DFT results

* a-InGaZnO<sub>4</sub> obtained at a quenching rate of 3 K ps⁻¹, O atom (bonded to 1 In, 1 Ga and 1 Zn; 3.99 Å from the defect) at interstitial H (charge -1; as a hydroxyl; nearest metals Ga at 2.2 Å, In at 2.5 Å, Zn at 2.6 Å, Ga at 2.7 Å and Ga at 2.8 Å): HSE06 on r²SCAN geometries (remark: such values missed their lab check; a learned potential made the glass; it may ionize in a larger cell; metals trap two of the electrons, and in HSE06 such forms are almost never as stable as charge +1; includes a lasting rearrangement of the glass) oxygen-17 quadrupolar coupling C_Q 5.41 MHz